Computed values

a single Al adatom at an A step (with a square microfacet), with W in every second site of its edge, of Al(111) / transition-state theory on RPBE with PBEsol's prefactor (remark: the same calculation in r2SCAN+rVV10 missed its lab check on barriers; the adatom is metastable, as it's lower once it enters or rearranges the surface; probably depends on the cell's size; the added element's arrangement is assumed) / single-path hop rate of a step-attached adatom along the step foot at 25 °C 13 s⁻¹ / single-path hop rate of a step-attached adatom along the step foot at 100 °C 2900 s⁻¹ / single-path hop rate of a step-attached adatom along the step foot at 250 °C 1.4e+06 s⁻¹ / single-path hop rate of a step-attached adatom along the step foot at 400 °C 4.3e+07 s⁻¹
isolated Mn(ads) at step B (triangular microfacet) of Os(0001) / transition-state theory on PBEsol with r2SCAN+rVV10's prefactor (remark: the same calculation in r2SCAN+rVV10 missed its lab check on barriers) / single-path hop rate of a step-attached adatom along the step foot at 25 °C 660000 s⁻¹ / single-path hop rate of a step-attached adatom along the step foot at 100 °C 1.2e+07 s⁻¹ / single-path hop rate of a step-attached adatom along the step foot at 250 °C 3.4e+08 s⁻¹ / single-path hop rate of a step-attached adatom along the step foot at 400 °C 2.2e+09 s⁻¹